First-principles data

Calculations on Co on Si's site in diamond cubic Si (Fd-3m) (charge -2, spin 3/2, about Td symmetry, nucleus: Si with 4 Si at 2.35 to 2.36 Å, 7.71 Å from the atom with the most spin, mean of 12 alike) with DD-PBE0 on HSE06 geometries (remark: sensitive to the k-mesh) yield a net spin on the atom (in its Voronoi cell) of 0.007 electrons.
With hybrid DFT (HSE06), we obtain for a C-on-Si substitution in beta-silicon nitride (charge +1, spin 1/2, about Cs symmetry, nucleus: Si with 4 N at 1.73 to 1.75 Å, 3.34 Å from the atom with the most spin, mean of 2 alike) a net spin on the atom (in its Voronoi cell) of 0.000 electrons.
Calculations on a Fe interstitial defect in 4H-silicon carbide (P6_3mc) (4H polytype, charge -1, spin 1/2, about C1 symmetry, nucleus: Si with 4 C at 1.88 to 2.00 Å and 1 Fe at 2.22 Å, 2.22 Å from the atom with the most spin) with PBEsol on HSE06 geometries yield a net spin on the atom (in its Voronoi cell) of 0.013 electrons.
With PBEsol on HSE06 geometries, we obtain for an O vacancy in cubic yttria (Ia-3) (charge -1, spin 1/2, about C1 symmetry, nucleus: Y with 6 O at 2.24 to 2.38 Å, 3.9 Å from the atom with the most spin) a net spin on the atom (in its Voronoi cell) of 0.079 electrons.
With hybrid DFT (HSE06), we obtain for B on Hf's site in monoclinic HfO2 (P21/c) (charge 0, spin 1/2, about C1 symmetry, nucleus: Hf with 7 O at 2.03 to 2.25 Å, 4.22 Å from the atom with the most spin) a net spin on the atom (in its Voronoi cell) of 0.009 electrons, a net s spin on the atom (in its PAW sphere) of 0.001 electrons, a net p spin on the atom (in its PAW sphere) of 0.003 electrons and a net d spin on the atom (in its PAW sphere) of 0.005 electrons.
With hybrid DFT (HSE06), we obtain for a C-on-Si substitution paired with the O self-interstitial in low quartz (silica) (charge +1, spin 1/2, about C1 symmetry, nucleus: Si with 4 O at 1.61 Å, 3.2 Å from the atom with the most spin) a net spin on the atom (in its Voronoi cell) of 0.000 electrons.
With DD-PBE0 on HSE06 geometries, we obtain for a B-on-Si substitution paired with a Si vacancy in zinc blende Si0.5Ge0.5 (an ordered alloy, charge 0, spin 1/2, about Cs symmetry, nucleus: Ge with 4 Si at 2.40 to 2.41 Å, 4.0 Å from the atom with the most spin, mean of 2 alike) a net spin on the atom (in its Voronoi cell) of 0.033 electrons.
With hybrid DFT (HSE06), we obtain for N on O's site in rutile SnO2 (P42/mnm) (charge +3, spin 1, about C1 symmetry, nucleus: Sn with 6 O at 1.98 to 2.31 Å, 2.99 Å from the atom with the most spin) (remark: this charge is never the stable one) a net spin on the atom (in its Voronoi cell) of 0.012 electrons, a net s spin on the atom (in its PAW sphere) of 0.003 electrons, a net p spin on the atom (in its PAW sphere) of 0.006 electrons, a net d spin on the atom (in its PAW sphere) of 0.007 electrons and a net f spin on the atom (in its PAW sphere) of 0.001 electrons.
Calculations on an Au-on-Ga substitution in IGZO (P2/m) (Ga and Zn ordered in rows, charge +1, spin 1/2, about Cs symmetry, nucleus: Au with 5 O at 1.98 to 2.24 Å, part of the defect, 2.24 Å from the atom with the most spin) with PBEsol on HSE06 geometries yield a net spin on the atom (in its Voronoi cell) of 0.234 electrons.